Simulation summary

formula, space group, functional, static dielectric constant
HgTiO3, R-3, r2SCANh, 29.3
monoclinic copper titanium niobium oxide Cu2Ti3Nb2O12, "C2, no. 5", HSE06 hybrid DFT, 21.4